DFT results

## Li2Mn2GaTe5 in P1, (011) surface
DFT-r2SCAN results
surface formation energy: 0.33 J/m^2